Calculated properties

compound, case, functional, remark, TS energy vs. the neutral site alone plus a free H atom [eV]
V_O near the a-Al2O3/a-SiO2 interface, "6.1 Å into the amorphous SiO2 from interface 1, total charge 0, reaction: among the atoms of Si-Si + a free H atom, a step that forms Si-H", r2SCAN meta-GGA, one path at one site in one model; a more direct path may be much lower; may include a change elsewhere in the stack; not checked against measurements, -0.06